Computed values

layered perovskite potassium tetrafluoromanganate(II), (0 0 1) slab, thickness t = 19.7 Å; LDA; maximum atom-resolved spin moment 4.857 Bohr magnetons
ordered GaP$_{0.4}$As$_{0.6}$ (Imm2, No. 44); PBEsol; electron effective mass m* 0.06 m_e
Fe1 Ni1 (11$\bar{2}$0) (P$\bar{6}$m2, No. 187), thickness t = 6.2 Å; PBEsol; surface energy per unit area 2.6 J/m^2
hcp Cd (P63/mmc), (10-10) surface, 5.1 Å film; WC (remark: doubtful: it includes the strain energy of another functional's geometry); surface energy per unit area 0.5 J/m^2 [expt.: Cd (phase not stated): mean surface energy 0.67 J/m² (573 K)]
Sc2InAlN4 (C2/m), (010) surface, 7.9 Å film; PBEsol; electron affinity χ 3.3 eV
ordered Hf$_{0.5}$Ti$_{0.5}$Si$_{2}$ (P2/c, No. 13), Nb at the Ti position (NbTi), substituted fraction x = 1/4; PET-MAD-S 1.6 (machine-learned potential); substitution energy E$_{sub}$ -0.2 eV
AlCu2InO4 (P-3m1), (11-20) surface, 6.2 Å film; HSE06; IP 5.4 eV
tetragonal zinc orthotitanate, neutral Ti vacancy (VTi), 28-atom host supercell; PBE; maximum atom-resolved spin moment 0.582 Bohr magnetons
ordered Zr$_{0.5}$Ti$_{0.5}$O$_{2}$ (I$\bar{4}$m2, No. 119); PBE; a 3.915 Å; lattice constant c 10.23 Å
As1 In3 P2 (Pmm2, No. 25), neutral As interstitial (As$_\text{i}$), 24-atom host supercell; PBEsol (remark: doubtful); net μ$_{spin}$ per cell 0.331 Bohr magnetons; maximum atom-resolved spin moment 0.059 Bohr magnetons
Cs1 Cu1 O1 (1 0 0) (Cmcm, No. 63), thickness t = 8.9 Å; PBEsol; theoretical band gap E$_{g}$ 0.7 eV
CsCl-type iron monoaluminide (1 1 0), thickness t = 8.2 Å; optB86b-vdW; net magnetic moment μ 0.7 μB/atom